DFT results

HSE06-D3(BJ)//r2SCAN+rVV10 run on InF3 (01-12) surface, reaction In* + 3 F* + H2(g) → In vacancy + InHF2(g) + HF(g) at a top In atom (originally bonded to 6 F), cell area 1.17 nm² (remark: r2SCAN+rVV10 missed its lab check on which materials etch) finished: overall reaction energy per atom removed = 4.78 eV
transition-state theory on HSE06-D3(BJ)//r2SCAN+rVV10 run on non-crystalline HfO2 with 6.7 surface OH groups per square nanometer, tetrakis(tert-butoxo)hafnium adsorbed on a full inhibitor layer of butanethiol (bound by BuSH + OH* → C4H9S* + H2O; 3.3 per nm²), less one molecule per cell,, 1.19 nm² surface unit cell, gas-phase pressure of 10 Pa (remark: not checked against measurements; crowded by its periodic images; one patch of a glass that a learned potential made; with estimated vibrations) finished: log10 of the equilibrium fractional coverage by the intact molecule, ignoring reactions (250 °C) = -7.5
rev-vdW-DF2//r2SCAN+rVV10 run on NiCl2(s) in R-3m, etch reaction NiCl2(s) + iPrOH(g) → NiCl(OiPr)(g) + HCl(g) (remark: only r2SCAN+rVV10 has a lab check's verdict) finished: overall reaction energy per atom removed = 2.43 eV
ωB97X-D3(BJ) run on gaseous SiMe2(NiPr2), name: (diisopropylamido)dimethylsilicon finished: Hirshfeld charge on the Si atom = 0.25 e, Hirshfeld charge on each methyl ligand = -0.10 e, Hirshfeld charge on the diisopropylamido ligand = -0.06 e, Hirshfeld spin population on the Si atom = 0.66, Hirshfeld spin population on each methyl ligand = 0.08, Hirshfeld spin population on the diisopropylamido ligand = 0.17
HISS run on one F atom replacing one O atom in amorphous In-Ga-Zn oxide (In:Ga:Zn atomic ratio 5:1:6), at the oxygen site with four indium nearest neighbours at 1.99, 2.19, 2.20 and 2.24 Å prior to defect formation (remark: a learned potential made the glass; not checked against measurements; one site in one model) finished: reaction energy of filling the O vacancy (negative if favourable) (from ½F2, charge 0 when empty and +1 when filled, Fermi level at the conduction band minimum) = -3.37 eV, reaction energy of filling the O vacancy (negative if favourable) (from ½F2, charge +2 when empty and +1 when filled, Fermi level at the conduction band minimum) = -3.97 eV
r2SCAN+rVV10//rev-vdW-DF2 run on the reaction CoCp(CO)2* → Co(cyclo[CCHCHCHCH])(CO)2* + H* on Si-terminated CoSi2(111) precovered with 1.3 Co(Cp) per nm², 1.49 nm² cell (remark: this method puts whole depositions too far uphill; an adsorbed state may be short-lived) finished: reaction energy (each species adsorbed separately) = -0.23 eV
BEEF-vdW on rev-vdW-DF2 geometries run on bare α-Al2O3(0001), ordered monolayer of the alcohol C4H10O (R-OH → RO* + H*, R = butyl, H* on a surface anion) (remark: this kind of calculation missed its lab check; at one density or more, protons moved, so the layer isn't quite the equation's product; at one density or more, a surface atom has sunk, which raises the work function, and another form may be as low) finished: packing density with the lowest energy per molecule (out of 2.56, 3.41 and 5.11) = 3.41 molecules/nm²
B2GP-PLYP-D3(BJ)//ωB97X-D3(BJ) run on gas-phase dissociative electron attachment e⁻ + GaMe2(NSi2H6) → GaMe2 + NSi2H6⁻ (remark: not checked against measurements) finished: thermochemical threshold energy at 0 K = 1.48 eV
ωB97M-V//r2SCAN+rVV10 run on acetylacetone (enol) adsorbed on bare bixbyite Y2O3(111), coverage 0.52 per nm², reacted: split into C5H7O2 (on Y) and H (on O), 1 O-H bond opened (remark: other products may be lower) finished: reactive adsorption energy from the gas (negative if exothermic) = -3.68 eV
PBEsol run on aluminum- and cerium-doped Pca2_1 Hf0.5Zr0.5O2 with the two dopants on 6.25% and 3.12% of the cation sites respectively and 1.56% of the O sites vacant for charge compensation, zero stress, single Zr15Hf14Al2CeO63 SQS, single domain, axis 1 ∥ long axis, axis 3 ∥ P (fluorite reference) (remark: not checked against measurements) finished: elastic constant C11 = 332 GPa, elastic constant C22 = 367 GPa, elastic constant C33 = 355 GPa, elastic constant C23 = 125 GPa, elastic constant C13 = 108 GPa, elastic constant C12 = 137 GPa
ωB97M-V/SMD//B3LYP-D4 with no outer waters run on Ce(HO2)(H2O)7³⁺ (aq), distorted capped square antiprismatic, singlet, ligand bound by 1 O and 1 OH, protonated at coordinated O; ligand, in any protonation state: peroxide finished: Wiberg bond order from Ce to the ligand's O = 1.06, Wiberg bond order from Ce to the ligand's OH = 0.38, lowest Wiberg bond order from Ce to water = 0.36, highest Wiberg bond order from Ce to water = 0.41
r2SCAN+rVV10 run on Al-doped m-HfO2 (P21/c, 12.5% cation substitution, 3.12% of O sites vacant for charge compensation, dopants filling successive cation planes normal to the polar-phase c axis), no external stress, supercell composition Hf28Al4O62 finished: effective coordination number of Al = 4.8, mean bond length of Al = 1.871 Å, effective coordination number of Hf = 6.4, mean bond length of Hf = 2.111 Å, effective coordination number of O = 3.2, mean bond length of O = 2.075 Å
PBEsol run on ZrO2, polar orthorhombic phase (Pca21), film orientation (001), biaxial strain ε = +2% (remark: not checked against measurements) finished: mean static permittivity (at fixed strain) = 29.0, static permittivity normal to the film (at fixed strain) = 29.5, mean optical permittivity = 5.52, static permittivity along the long axis a (at fixed strain) = 23.9, static permittivity along b (at fixed strain) = 33.7, static permittivity along the polar axis c (at fixed strain) = 29.5
PBEsol run on wurtzite AlN with La on 16.7% of the cation sites, (0001) film at +3% biaxial strain, one quasi-random Al40La8N48 cell (remark: the same calculation in r2SCAN+rVV10 missed its lab check) finished: electromechanical coupling kt² = 10.3 %
LAK on r2SCAN geometries run on amorphous In-Ga oxide (In:Ga = 1:2), Ga atom (neighbours O at 1.80, 1.90, 1.96 and 2.24 Å; nearest metal Ga at 2.68 Å; 1.64 Å from the defect) with the most spin in its sphere at an O vacancy (charge +1; the missing O was bonded to 3 Ga; nearest metals Ga at 1.6 Å, Ga at 1.9 Å, Ga at 2.2 Å, In at 3.2 Å and Ga at 3.7 Å) (remark: not checked against measurements; a learned potential made the glass; the isotropic part lacks core polarization; this form is never the stable one in HSE06) finished: isotropic ⁶⁹Ga hyperfine coupling = 1508 MHz, principal ⁶⁹Ga hyperfine value (smallest in size) = 1445 MHz, principal ⁶⁹Ga hyperfine value (middle in size) = 1447 MHz, principal ⁶⁹Ga hyperfine value (largest in size) = 1631 MHz
ωB97M-V//ωB97X-D3(BJ) run on gas-phase dissociative electron attachment e⁻ + IrCp(CO)2 → Ir(CO)2 + Cp⁻ (remark: not checked against measurements) finished: thermochemical threshold energy at 0 K = 2.23 eV
harmonic transition-state theory on optB88-vdW//rev-vdW-DF2 run on surface dissociation step CH3N(C)CH2CH2N(CH3)CH3* + * → CH3N(C)CH2CH2N(CH2)CH3* + H* on Al/Ni-terminated NiAl(110) (remark: the same calculation in rev-vdW-DF2 missed its lab check on barriers) finished: log10 of the forward rate constant in s⁻¹ (200 °C) = -2.1, log10 of the forward rate constant in s⁻¹ (300 °C) = 0.5, log10 of the forward rate constant in s⁻¹ (400 °C) = 2.3, log10 of the backward rate constant in s⁻¹ (300 °C, per site at unit coverages) = 5.0
optB88-vdW//r2SCAN+rVV10 run on amorphous SiO2 with 4.1 Si-CH3 per nm², inhibitor layer of aniline (bound by aniline → C6H6N* + H*, opening a bond of the surface), 1.45 nm² cell (remark: r2SCAN+rVV10 missed its lab check on layers' densities and losses; one patch of a glass that a learned potential made; sensitive to the site; the slab may have a lower form; this layer may not form) finished: reaction energy per added molecule (from 0 to 0.7 per nm²) = -1.42 eV, reaction energy per added molecule (from 0.7 to 1.4 per nm²) = -0.81 eV, reaction energy per added molecule (from 1.4 to 2.1 per nm²) = -0.71 eV, reaction energy per added molecule (from 2.1 to 2.8 per nm²) = -0.29 eV, reaction energy per added molecule (from 2.8 to 3.4 per nm²) = 0.41 eV
ωB97M-V//ωB97X-D3(BJ) run on the gas-phase reaction Si(CH3)2(N(CH3)2)2 + cyclo[OSiH2OSiH2OSiH2] → Si(CH3)2(N(CH3)2)(OSiH2OSiH2OSiH2N(CH3)2), second reactant: a molecular model of a siloxane ring of three Si; surface modeled: silica finished: Eckart tunneling factor at the highest transition state (100 °C) = 1, Eckart tunneling factor at the highest transition state (200 °C) = 1, Eckart tunneling factor at the highest transition state (300 °C) = 1, Eckart tunneling factor at the highest transition state (400 °C) = 1
transition-state theory on RPBE with PBEsol's prefactor run on individual Mo ad-atom on Mo(110) whose topmost layer has one in four atoms replaced by Cr (remark: not checked against measurements; the added element's arrangement is assumed; the prefactor is assumed, and may be tenfold off) finished: rate per path of exchange with a surface atom (25 °C) = 2.1e-19 s⁻¹, rate per path of exchange with a surface atom (100 °C) = 3.6e-13 s⁻¹, rate per path of exchange with a surface atom (250 °C) = 4.5e-06 s⁻¹, rate per path of exchange with a surface atom (400 °C) = 0.038 s⁻¹
r2SCAN + spin-orbit coupling + Boltzmann transport with a constant relaxation time run on Ta2Se8I in I422, tetragonal, after r2SCAN structural relaxation (remark: the same calculation in r2SCAN missed its lab check on Hall coefficients for a constant mean free path; without dispersion, so weakly bound layers or chains may lie too far apart; the mean Hall coefficient's sign depends on the scattering that is assumed; may not be converged; so anisotropic that a polycrystal's value can lie far from the mean; numerically unsure, as it hardly conducts in one direction) finished: ordinary weak-field Hall coefficient at 295 K (negative if electron-like) (field along a) = 6.14 ×10⁻¹⁰ m³/C, ordinary weak-field Hall coefficient at 295 K (negative if electron-like) (field along c) = -191 ×10⁻¹⁰ m³/C, ordinary weak-field Hall coefficient at 295 K (negative if electron-like) (averaged over directions) = -59.6 ×10⁻¹⁰ m³/C
PBEsol on r2SCAN geometries run on HfN in Fm-3m, cubic, silicon diffusion via vacancies, Hf sublattice, paired with V_Hf, rich limits at the elemental references or the onset of spontaneous vacancy formation, other compounds not considered (remark: the same calculation in r2SCAN missed its lab check; diffusion in real samples may be far faster) finished: activation energy of diffusion with equilibrium vacancies (Hf-rich) = 6.03 eV, activation energy of diffusion with equilibrium vacancies (N-rich) = 4.14 eV
ωB97M-V/SMD//B3LYP-D4 with 12 explicit outer waters run on aqueous [Ru(C3H6NO2)(H2O)4]²⁺ ion, octahedral, doublet, ligand bound by 1 amine N and 1 carboxyl O; ligand, in any protonation state: β-alaninate finished: total intrinsic atomic orbital charge on the outer waters = 0.61 e
r2SCAN-D4//ωB97X-D3(BJ) run on dissociative ionization of gaseous CuCl(NH2) to CuCl⁺ + NH2 + 2e⁻ by electron impact (remark: not checked against measurements; the double hybrid and the other functionals disagree) finished: thermochemical threshold energy at 0 K = 12.64 eV